1. PrPm2N3 [P-3m1]: r²SCAN V/N 17.0 Å^3/atom
2. RbEu(SO4)2 [C2/c]: r²SCAN V/N 14.2 Å^3/atom
3. CaSn2Sb [P4/mmm]: r2SCAN+rVV10 V/N 26.7 Å^3/atom
4. CaV2(HPO4)(PO4)2 [P21/c]: r2SCAN+U V/N 10.9 Å^3/atom